Calculated properties

We ran HSE on Cr4SbSe8 (space group R-3m) and found that its maximum site-projected spin moment is 3.269 Bohr magnetons.